Calculated properties

crystal  space group  method  magnetization M [μB/atom]
Ag3CsS2  P-3m1  r2SCAN  0.00